{"formula": "amorphous InGaZnO4 generated with a cooling rate of 3 K/ps", "case": "O atom (bonded to 2 Ga and 2 Zn; to 1 In, 1 Ga and 1 Zn without the defect; 2.33 Å from the defect) at interstitial H (charge -1; as a hydroxyl; nearest metals Ga at 2.4 Å, In at 2.6 Å, Ga at 2.7 Å, Ga at 2.9 Å and Zn at 3.1 Å)", "xc": "r2SCAN meta-GGA", "remark": "such values missed their lab check; a learned potential made the glass; metals trap two of the electrons, and in HSE06 such forms are almost never as stable as charge +1; the sign means little, as η is near 1", "NQCC C_Q for ¹⁷O [MHz]": -1.94, "electric-field-gradient (EFG) asymmetry η": 0.99}